1. La5MgAl2 [Amm2]: PBEsol magnetic moment 0.00 μB/atom
2. ordered GeTe0.5Se0.5 [R3m]: r²SCAN+D4 density 5.53 g/cm³